{"compound": "Nb4CN", "space_group": "C2/m", "method": "AM05", "cell volume per atom [Å³ per atom]": 13.7}